Computed values

Q: What does DFT-r2SCAN give for hexagonal YPd2Zn (space group P6_3/mmc)?
A: The NN Pd–Zn separation is 2.62 angstrom and the NN Y–Pd separation is 2.94 angstrom.

Task: estimate the DFT-r2SCAN result for trigonal RbLiPdF6 (space group P312).
Answer: NN Pd–F separation 1.92 angstrom, NN Li–F separation 2.04 angstrom and NN Rb–F separation 2.77 angstrom

Q: What does DFT-r2SCAN give for monoclinic Cs2BaCd2O4 (space group C2/m)?
A: The NN Cd–O separation is 2.10 angstrom, the NN Ba–O separation is 2.70 angstrom and the NN Cs–O separation is 3.04 angstrom.

Task: estimate the DFT-r2SCAN result for hexagonal CaCu6Ga4 (space group P-6m2).
Answer: NN Cu–Ga separation 2.42 angstrom and NN Ca–Ga separation 3.08 angstrom

Task: estimate the DFT-r2SCAN result for tetragonal K2CrPN4 (space group I-4).
Answer: NN P–N separation 1.63 angstrom, NN Cr–N separation 1.77 angstrom and NN K–N separation 2.89 angstrom

Task: estimate the r2SCAN+rVV10 result for monoclinic Cs4YI7 (space group C2/m).
Answer: NN Y–I separation 2.97 angstrom and NN Cs–I separation 3.70 angstrom

Task: estimate the DFT-r2SCAN result for orthorhombic Sr3Ca4Sn3N2 (space group Cmmm).
Answer: NN Ca–N separation 2.26 angstrom, NN Sr–N separation 2.58 angstrom, shortest Sn–Sn bond length 3.20 angstrom and NN Sr–Sn separation 3.53 angstrom

Q: What does DFT-r2SCAN give for tetragonal Y3Co4B4N3 (space group I4/mmm)?
A: The NN B–N separation is 1.50 angstrom, the NN Co–B separation is 2.03 angstrom and the NN Y–N separation is 2.36 angstrom.

Task: estimate the DFT-r2SCAN result for orthorhombic LaPt2Si (space group Cmcm).
Answer: NN Pt–Si separation 2.39 angstrom and NN La–Pt separation 3.10 angstrom

Task: estimate the r2SCAN+rVV10 result for rhombohedral Rb3Tb3TeS8 (space group R-3m).
Answer: NN Te–S separation 2.69 angstrom, NN Tb–S separation 2.75 angstrom and NN Rb–S separation 3.31 angstrom

Task: estimate the r2SCAN+rVV10 result for monoclinic C8H16HgN6S2 (space group C2/c).
Answer: NN N–H separation 1.02 angstrom, NN C–H separation 1.09 angstrom, NN C–N separation 1.16 angstrom, NN C–S separation 1.72 angstrom and NN Hg–C separation 2.06 angstrom

Q: What does r2SCAN+rVV10 give for monoclinic K2MgUS4 (space group P2/m)?
A: The NN U–S separation is 2.66 angstrom, the NN Mg–S separation is 2.67 angstrom and the NN K–S separation is 3.13 angstrom.

Task: estimate the DFT-r2SCAN result for YPd4Al (space group Cmmm).
Answer: NN Pd–Al separation 2.54 angstrom and NN Y–Pd separation 2.91 angstrom

Q: What does DFT-r2SCAN give for TiCu2 (space group Cmcm)?
A: The shortest Cu–Cu bond length is 2.57 angstrom and the NN Ti–Cu separation is 2.58 angstrom.

Q: What does r2SCAN+rVV10 give for rhombohedral La2BiSe (space group R-3m)?
A: The NN La–Se separation is 3.11 angstrom and the NN La–Bi separation is 3.25 angstrom.

Q: What does DFT-r2SCAN give for trigonal Sc2ZrCo3 (space group P-3m1)?
A: The NN Zr–Co separation is 2.69 angstrom and the NN Sc–Co separation is 2.71 angstrom.

Task: estimate the DFT-r2SCAN result for orthorhombic Sc2Mn3Fe (space group Cmcm).
Answer: NN Mn–Fe separation 2.50 angstrom, shortest Mn–Mn bond length 2.50 angstrom and NN Sc–Mn separation 2.93 angstrom

Q: What does DFT-r2SCAN give for Rb2PbMgF6 (space group Fm-3m)?
A: The NN Mg–F separation is 1.99 angstrom, the NN Pb–F separation is 2.41 angstrom and the NN Rb–F separation is 3.12 angstrom.

Q: What does DFT-r2SCAN give for cubic BaSrZnGa (space group F-43m)?
A: The NN Ba–Ga separation is 3.45 angstrom and the NN Sr–Zn separation is 3.45 angstrom.

Q: What does DFT-r2SCAN give for RbNpO4 (space group P21/c)?
A: The NN Np–O separation is 1.83 angstrom and the NN Rb–O separation is 2.81 angstrom.

Q: What does r2SCAN+rVV10 give for monoclinic Rb2KPaS4 (space group P2/m)?
A: The NN Pa–S separation is 2.55 angstrom, the NN K–S separation is 3.10 angstrom and the NN Rb–S separation is 3.21 angstrom.

Task: estimate the r2SCAN+rVV10 result for tetragonal C16H6O10Ti2 (space group I4_122).
Answer: NN H–C separation 1.08 angstrom, NN C–O separation 1.25 angstrom, shortest C–C bond length 1.39 angstrom and NN Ti–O separation 1.83 angstrom

Task: estimate the DFT-r2SCAN result for Zr3Co6Si2 (space group Im-3m).
Answer: NN Co–Si separation 2.37 angstrom and NN Zr–Co separation 2.65 angstrom

Q: What does DFT-r2SCAN give for MoRh2Pt (space group Amm2)?
A: The NN Mo–Rh separation is 2.68 angstrom and the NN Rh–Pt separation is 2.72 angstrom.